Task: estimate the r2SCAN with HSE06 band edges result for N on O's site in Bi14O16(SeO4)5 (C2) (site 4c at 0.19 0.76 0.95).
Answer: emission width at 300 K (electron capture at charge 0) 0.55 eV